DFT results

crystal, symmetry, system, observed, functional, result
CsKCu4F12, I-4m2, -, -, r²SCAN, crystallographic density Dx 4.16 g/cm^3; E_compound − E_competing phases 5 meV atom⁻¹; atomisation energy per atom 3.65 eV/atom
Sc2VN3, P63/mmc, -, -, r²SCAN, magnetization M 0.00 μB per atom
CoCr3Te6, P-31m, "double counting: fixed, kelvin: 600", -, r²SCAN+DMFT at 600 K with a fixed double counting, "magnetic-ion character at the poorer band edge in DMFT, set to 0 if gapless or if a wide band determines the gap 0.00 %"
Ta5B3, I4/mcm, -, -, r²SCAN, E_form -0.58 eV/atom
Ga2SnVO4, P2/c, -, -, r²SCAN+U+rVV10, E_form -1.86 eV/atom
KTiO2, P41212, -, -, HSE, theoretical band-gap energy 1.57 eV
V2O5, Pnma, -, "V2O5 (Pmmn): formation enthalpy = -373 kcal/mol, or -2.31 eV/atom (298 K)", r²SCANh, E_form -2.46 eV/atom
FeCo4Ir, P-6m2, -, -, r²SCAN, crystallographic density Dx 11.36 g/cm^3; E_compound − E_competing phases 161 meV atom⁻¹; atomisation energy per atom 5.03 eV/atom; density of states at the Fermi level 0.71 per eV per atom
perovskite LaTiO3, Pnma, -, "ordered moment = 0.46 μB (orthorhombic, for Ti); LaTiO3 (phase not stated): saturation moment per atom = 0.0014 μB (4.2 K, weak ferromagnet)", r²SCAN+U, highest magnetic moment on any atom 0.65 μB; magnetisation μ0M 0.00 T; energetic preference for ferromagnetism over the lowest-lying alternative ordering -7 meV per magnetic atom
CdZr2O2, I4/mmm, -, -, r²SCAN, E_form -2.18 eV/atom
CaCuSnS2, P21/m, -, -, r²SCAN, magnetization M 0.00 μB per atom
TaCr2AlC2, P63/mmc, -, -, r²SCAN, E_form -0.32 eV/atom
Cs2MnCl7, I4/mmm, -, -, HSE, E_form -1.36 eV/atom
Y2TaO5, P42/m, -, -, r²SCAN, crystallographic density Dx 6.67 g/cm^3; E_compound − E_competing phases 94 meV atom⁻¹; atomisation energy per atom 7.31 eV/atom
Ag2HfIrO5, P42/mcm, -, -, r²SCAN, atomic volume 15.2 Å³ per atom
Cs5Ni2Fe3O10, Cc, -, -, r²SCAN+U, E_form -1.41 eV/atom
Mn4Cu(103), I4/mmm, -, -, r²SCAN, γ_surf 1.94 J/m²
Ni2Au2Se5, R-3m, -, -, r²SCAN+rVV10, magnetization M 0.00 μB per atom
Li2AcV2O6, Pmma, -, -, r²SCAN, magnetization M 0.00 μB per atom
LiBeTiF7, P213, -, -, "a learned potential, quasi-harmonic to first order, on a structure that the potential relaxed and DFT didn't", coefficient of linear thermal expansion parallel to c at room temperature (machine learning force field) 0.0 10⁻⁶/K
MgFe3Ni4Sb4, P-43m, -, -, r²SCAN, magnetization M 0.00 μB per atom
Ba3SiO, Pnma, -, -, r²SCAN, E_form -1.40 eV/atom
NaFe4Sb12, P4/mmm, -, -, r²SCAN, magnetization M 0.00 μB per atom
Cs3MnI5, I4/mcm, -, -, r²SCAN+U+rVV10, bulk modulus 12 GPa